PbLiSeF in #129 was studied in LDA, where its me* equals 0.29 m_e.

Within GLLB-SC, YAuOS in #67 is found to have a me* of 2.11 m_e.

FePSe in P21/c (+1.5% uniaxial strain along [001], other dimensions held) was studied in HSE06, where its me* equals 2.44 m_e.

Within r²SCAN+rVV10+SOC, BeHg2ZnTe4 in #115 is found to have a me* of 0.07 m_e.

Within HSE06, alpha-quartz SiO2 in P3221 is found to have a me* of 0.51 m_e. Experiment gives SiO2 (amorphous) an electron mass of 0.5 m_e (film, tunnelling effective mass, thermally grown thin oxide, Fowler-Nordheim tunnelling).

Within mBEEF, Gd2MoO6 in I-42m (remark: doubtful) is found to have a me* of 3.08 m_e.

Within HSE06+D3, N in C2/m (at 1 GPa) is found to have a me* of 1.80 m_e.

defect chalcopyrite HgGa2Se4 (+3% uniaxial strain along [001]) was studied in GLLB-SC, where its me* equals 0.14 m_e.

MgYNO in #29 (on the lattice of MgLaNO) was studied in OFR2, where its me* equals 0.38 m_e.

Within PBEsol, NaAl2S3I in #8 is found to have a me* of 0.35 m_e.

Cd3ZnS3Se in Amm2 was studied in HSE06, where its me* equals 0.16 m_e.

Within LDA, Ba3CaHf2S8 in #164 is found to have a me* of 0.42 m_e.